Simulation summary

- AlP [R-3m], on the lattice of GaP: DFT (PBE) minimum optical phonon frequency ω_min at the Γ point (imaginary modes negative) 78.99 cm^-1
- Ga2AlN2Sb [I-4m2]: PET-MAD-S 1.6 (machine-learned potential) minimum optical phonon frequency ω_min at the Γ point (imaginary modes negative) -44.35 cm^-1